MACE-MPA-0 (machine-learned potential) gives TiCoNiAl5 (I4mm, No. 107) a mixing enthalpy with respect to I4/mmm TiNi2Al5 and I4/mmm TiCo2Al5 of -1.887 meV per atom.